ωB97M-V/C-PCM//B3LYP-D4 gives the aqueous reaction Si(CH3)2(OCH2CH3)(CH2OC(O)(C(CH3)(=CH2))) + H2O → Si(OH)(CH3)2(CH2OC(O)(C(CH3)(=CH2))) + CH3CH2OH (undissociated molecules at 1 mol/L in pure water, no explicit solvent) (remark: checked against only a few measurements) a reaction free energy at 25 °C of -12.3 kJ/mol.